Computed values

When one impact of a neutral 5 eV Cl atom on amorphous Si₃N₄ with NH₂ and NH (rearranged configuration) (θ = 0° from the surface normal, impact parameter b = 1.12 Å (N, depth 4.2 Å) and 0.41 Å (Si, depth 5.2 Å), T_slab = 0 K, depth = 0 at the topmost host atom, negative above) is calculated with r²SCAN molecular dynamics (remark: one trajectory, not a mean; a learned potential made the glass), the kinetic energy of the substrate at t = 350.8 fs is 1.17 eV.

We ran r²SCAN molecular dynamics on one impact of a neutral 35 eV Ar atom on pristine TiN(100) (normal incidence, aimed 0.1 Å from the highest atom (N), path passing 0.10 Å from N at the top and 0.10 Å from Ti 2.2 Å below the top, slab at 0 K, depth below the host's highest atom (negative above)) (remark: one trajectory, not a mean) and found that its kinetic energy of the substrate at t = 37.2 fs is 15.72 eV, its kinetic energy of the substrate at t = 63.5 fs is 10.25 eV, its kinetic energy of the substrate at t = 100.1 fs is 15.52 eV, its kinetic energy of the substrate at t = 113.6 fs is 14.35 eV, its kinetic energy of the substrate at t = 124.9 fs is 14.23 eV and its kinetic energy of the substrate at t = 146.8 fs is 12.03 eV.

We ran r²SCAN molecular dynamics on one impact of a neutral 25 eV Ar atom on α-cristobalite SiO₂(101) with 4.9 × 10¹⁴ F atoms/cm² (normal incidence, aimed 0.1 Å from the highest Si atom, on a line passing 0.72 Å from an F 1.3 Å above the top and 0.10 Å from an Si 0.1 Å below the top, slab at 0 K, depths below the host's highest atom, negative above it) (remark: one trajectory, not a mean) and found that its kinetic energy of the substrate at t = 68.2 fs is 9.89 eV, its kinetic energy of the substrate at t = 111.5 fs is 9.02 eV, its kinetic energy of the substrate at t = 155.4 fs is 6.95 eV, its kinetic energy of the substrate at t = 176.4 fs is 8.09 eV, its kinetic energy of the substrate at t = 219.1 fs is 7.23 eV and its kinetic energy of the substrate at t = 261.5 fs is 6.21 eV.

We ran r²SCAN molecular dynamics on one impact of a neutral 25 eV Ar atom on fluorinated monoclinic HfO₂(-111) at a coverage of 18.3 F nm⁻² (incident at 30° from the normal, on a line that passes 1.72 Å from F 1.0 Å above the top and 1.09 Å from Hf 0.5 Å below the top, slab at 0 K, depths below the host's highest atom, negative above it) (remark: one trajectory, not a mean) and found that its kinetic energy of the substrate at t = 227.5 fs is 7.05 eV.

When one impact of a neutral 35 eV Ar atom on bare a-Al₂O₃ (normal incidence, aimed 0.1 Å from the highest atom (O), path passing 0.10 Å from O at the top and 1.49 Å from Al 0.5 Å below the top, slab at 0 K, depth below the host's highest atom (negative above)) is calculated with r²SCAN molecular dynamics (remark: the total energy wasn't well conserved; one trajectory, not a mean; a learned potential made the glass), the kinetic energy of the substrate at t = 1 fs is 0.00 eV, the kinetic energy of the substrate at t = 6 fs is 0.00 eV, the kinetic energy of the substrate at t = 11 fs is 0.06 eV, the kinetic energy of the substrate at t = 17.2 fs is 3.45 eV, the kinetic energy of the substrate at t = 19.5 fs is 7.42 eV and the kinetic energy of the substrate at t = 25.8 fs is 19.34 eV.